Computed values

We ran PBEsol on r2SCAN+rVV10 geometries on the Ruddlesden-Popper form of Sr2TiO4 (film orientation: (001), biaxial strain: +0.5%, space group: I4/mmm, axes: ideal Ruddlesden-Popper cell with a ≤ b) (remark: not checked against measurements) and found that its mean Born effective charge Z*aa of Sr is 2.37 e, its mean Born charge of strontium in the b direction is 2.37 e, its mean Z*cc(Sr) is 2.72 e, its mean Born effective charge Z*aa of Ti is 6.97 e, its mean Born charge of titanium in the b direction is 6.97 e and its mean Z*cc(Ti) is 5.20 e. When perovskite-type SrTiO3 in which hafnium replaces 1 of the titanium atoms in 4 formula units ((110) epitaxial film at a biaxial misfit strain of -2%, P1 phase, pseudocubic axes chosen so that a ≤ b) is calculated with PBEsol on r2SCAN+rVV10 geometries (remark: not checked against measurements; for one orientation of the dopants), the mean Born effective charge Z*aa of Sr is 2.53 e, the mean Born charge of strontium in the b direction is 2.56 e, the mean Z*cc(Sr) is 2.52 e, the mean Born effective charge Z*aa of Hf is 6.48 e, the mean Born charge of hafnium in the b direction is 6.41 e and the mean Z*cc(Hf) is 6.57 e. We ran PBEsol on r2SCAN+rVV10 geometries on Y/F co-doped SrHfO3 perovskite (1 Y replacing Hf and 1 F replacing O per 8 f.u.) (minimum-energy configuration among those sampled, fully optimized, P1 symmetry, a ≤ b ≤ c in pseudocubic notation) (remark: not checked against measurements) and found that its mean Born effective charge Z*aa of Sr is 2.49 e, its mean Born charge of strontium in the b direction is 2.50 e, its mean Z*cc(Sr) is 2.50 e, its mean Born effective charge Z*aa of Hf is 5.51 e, its mean Born charge of hafnium in the b direction is 5.64 e and its mean Z*cc(Hf) is 5.61 e. When a perovskite SrTiO3/LaAlO3 (001) superlattice (repeat unit of 2 then 2 cation planes, zero applied stress, space group P4bm, axes a ≤ b of the pseudocubic cell) is calculated with PBEsol on r2SCAN+rVV10 geometries (remark: not checked against measurements), the mean Born effective charge Z*aa of Sr is 2.53 e, the mean Born charge of strontium in the b direction is 2.53 e, the mean Z*cc(Sr) is 2.72 e, the mean Born effective charge Z*aa of La is 4.38 e, the mean Born charge of lanthanum in the b direction is 4.38 e and the mean Z*cc(La) is 4.41 e. When Ruddlesden-Popper Sr2TiO4 with 2 Al for Ti and 1 O vacancy in 4 formula units (lowest arrangement found, stress-free, space group Cmmm, the ideal Ruddlesden-Popper cell's axes a ≤ b) is calculated with PBEsol on r2SCAN+rVV10 geometries (remark: not checked against measurements), the mean Born effective charge Z*aa of Sr is 2.33 e, the mean Born charge of strontium in the b direction is 2.45 e, the mean Z*cc(Sr) is 2.57 e, the mean Born effective charge Z*aa of Al is 3.17 e, the mean Born charge of aluminum in the b direction is 2.09 e and the mean Z*cc(Al) is 3.12 e. We ran PBEsol on r2SCAN+rVV10 geometries on Sr4Ti3O10:Sn (Ruddlesden-Popper structure, 1 Sn in place of Ti per 2 f.u.) (cell and ions fully relaxed at 0 GPa, C2/m, Ruddlesden-Popper prototype axes ordered a ≤ b) (remark: not checked against measurements) and found that its mean Born effective charge Z*aa of Sr is 2.45 e, its mean Born charge of strontium in the b direction is 2.46 e, its mean Z*cc(Sr) is 2.68 e, its mean Born effective charge Z*aa of Ti is 6.83 e, its mean Born charge of titanium in the b direction is 6.84 e and its mean Z*cc(Ti) is 5.97 e. We ran PBEsol on r2SCAN+rVV10 geometries on Ruddlesden-Popper Sr4Ti3O10 with 1 Al for Ti and 1 Nb for Ti in 2 formula units (lowest arrangement found, stress-free, space group Cmmm, the ideal Ruddlesden-Popper cell's axes a ≤ b) (remark: not checked against measurements) and found that its mean Born effective charge Z*aa of Sr is 2.47 e, its mean Born charge of strontium in the b direction is 2.47 e, its mean Z*cc(Sr) is 2.65 e, its mean Born effective charge Z*aa of Ti is 7.07 e, its mean Born charge of titanium in the b direction is 7.07 e and its mean Z*cc(Ti) is 5.52 e. When the perovskite phase of SrTiO3 ((110) film at +3% biaxial strain, space group Cc, pseudocubic axes a ≤ b) is calculated with PBEsol on r2SCAN+rVV10 geometries (remark: not checked against measurements), the mean Born effective charge Z*aa of Sr is 2.54 e, the mean Born charge of strontium in the b direction is 2.54 e, the mean Z*cc(Sr) is 2.60 e, the mean Born effective charge Z*aa of Ti is 6.61 e, the mean Born charge of titanium in the b direction is 6.61 e and the mean Z*cc(Ti) is 5.91 e. When perovskite-type SrTiO3 in which barium replaces 4 of the strontium atoms in 8 formula units (one quasi-random cell, (001) film at +3% biaxial strain, space group Ama2, pseudocubic axes a ≤ b) is calculated with PBEsol on r2SCAN+rVV10 geometries (remark: not checked against measurements; for one orientation of the dopants), the mean Born effective charge Z*aa of Sr is 2.62 e, the mean Born charge of strontium in the b direction is 2.62 e, the mean Z*cc(Sr) is 2.56 e, the mean Born effective charge Z*aa of Ba is 2.82 e, the mean Born charge of barium in the b direction is 2.82 e and the mean Z*cc(Ba) is 2.68 e.